Computed values

beta-Si3N4 in P63/m, Ge on Si's site next to interstitial O, charge -1, spin 1/2, about C1 symmetry, nucleus: N with 3 Si at 1.73 to 1.75 Å, 4.88 Å from the atom with the most spin
functional: hybrid DFT (HSE06)
remark: this charge is never the stable one
isotropic ¹⁴N hyperfine coupling a: 1.13 MHz
axial ¹⁴N hyperfine coupling b (A∥ = a + 2b): 0.46 MHz
quadrupole coupling eQVzz/h of ¹⁴N: -2.50 MHz
field-gradient asymmetry η: 0.05
net spin on the atom (in its Voronoi cell): 0.007 electrons
net p spin on the atom (in its PAW sphere): 0.005 electrons